First-principles data

[r2SCAN meta-GGA] orthorhombic NH4ZrSnF7 (#53): VB1–VB2 splitting = 0.00 eV
[r2SCAN meta-GGA] Ba3Al2(PO4)4 (P-1): VB1–VB2 splitting = 0.00 eV
[r2SCAN meta-GGA] trigonal LiNaSiF6 (#149): VB1–VB2 splitting = 0.00 eV
[r2SCAN+rVV10] monoclinic SnCdSr2Cl8 (#10): VB1–VB2 splitting = 1.30 eV
[r2SCAN meta-GGA] orthorhombic LuLaS3 (#63): VB1–VB2 splitting = 0.24 eV
[r2SCAN meta-GGA] monoclinic CrInO4Cl (#12): VB1–VB2 splitting = 0.03 eV
[r2SCAN+rVV10] orthorhombic HfInCuTe3 (#63): VB1–VB2 splitting = 0.02 eV
[r2SCAN meta-GGA] AgAl5S8 (F-43m): VB1–VB2 splitting = 0.00 eV
[r2SCAN meta-GGA] tetragonal Zn2Na2KF7 (#139): VB1–VB2 splitting = 0.00 eV
[r2SCAN+rVV10] Cs6AuH2Br3 (C2/m): VB1–VB2 splitting = 0.01 eV
[r2SCAN meta-GGA] monoclinic BeBaSiO4 (#8): VB1–VB2 splitting = 0.04 eV
[r2SCAN+rVV10] rhombohedral Au3K3As2 (#166): VB1–VB2 splitting = 0.00 eV
[r2SCAN meta-GGA] La3O3(PO4) (C2/m): VB1–VB2 splitting = 0.00 eV
[r2SCAN+rVV10] rhombohedral DySm3Tl4S8 (#166): VB1–VB2 splitting = 0.68 eV
[r2SCAN+rVV10] monoclinic YEr2Tl3Se6 (#12): VB1–VB2 splitting = 1.01 eV
[r2SCAN+rVV10] orthorhombic HfLiRbSe3 (#63): VB1–VB2 splitting = 0.10 eV
[r2SCAN+rVV10] orthorhombic BaBr2 (#62): VB1–VB2 splitting = 0.00 eV
[r2SCAN+rVV10] PdGa2Br4Cl4 (C2/m): VB1–VB2 splitting = 0.00 eV
[r2SCAN meta-GGA] NaBiHgF6 (P3): VB1–VB2 splitting = 0.83 eV
[r2SCAN meta-GGA] trigonal TiTlLiF6 (#149): VB1–VB2 splitting = 1.74 eV
[r2SCAN+rVV10] monoclinic In5AuSe8 (#5): VB1–VB2 splitting = 0.08 eV
[r2SCAN meta-GGA] monoclinic BiSrF5 (#15): VB1–VB2 splitting = 0.30 eV
[r2SCAN+rVV10] C17H13AgClN3O4S (P-1): VB1–VB2 splitting = 0.10 eV
[r2SCAN+rVV10] rhombohedral HgNa4As2 (#166): VB1–VB2 splitting = 0.00 eV